Calculated properties

1. Cu2AgZn [P4mm]: PET-MAD-S 1.6 (machine-learned potential) (remark: without LO-TO splitting) ω_max(Γ) 210 cm-1
2. In2Al3PAs4 [I-4m2], under an applied pressure of 8 GPa: DFT (PBEsol) (remark: without LO-TO splitting) ω_max(Γ) 449 cm-1
3. In2GaN3 [P-3m1], +0.75% uniaxial strain along [0001]: DFT (PBEsol) (remark: without LO-TO splitting) ω_max(Γ) 554 cm-1
4. BeO [F-43m], -1.5% biaxial strain in the (001) plane: DFT (r2SCAN) (remark: without LO-TO splitting) ω_max(Γ) 723 cm-1; vs observed: unstrained BeO (bromellite, P63mc): highest zone-centre phonon 1097 cm⁻¹ (Raman)